| Formula | Symmetry | Theory | Result |
|---|---|---|---|
| ordered Sn0.5Ge0.5O2 | No. 109 | GGA-PBEsol | highest zone-center phonon frequency of the computed cell 797.0 cm^-1; ΔE_mix vs. P42/mnm GeO2 and P42/mnm SnO2 44.04 meV atom⁻¹ |
| Y3Sc2InN6 | P2/m | B3LYP | highest zone-center phonon frequency of the computed cell 636.0 cm^-1; ΔE_mix vs. P2/m Sc5InN6 and P2/m Y5InN6 58.90 meV atom⁻¹ |